DFT results

r2SCAN gives Sc3PtAl3Sn2 (P-62m) a field gradient Vzz (Sc) of -0.65 ×10²¹ V/m², a field gradient's asymmetry (Sc) of 0.49, a quadrupole coupling size (Sc) of 3.44 MHz, a highest NQR line (Sc) of 0.720 MHz, a field gradient Vzz (Al) of -1.82 ×10²¹ V/m² and a field gradient's asymmetry (Al) of 0.11.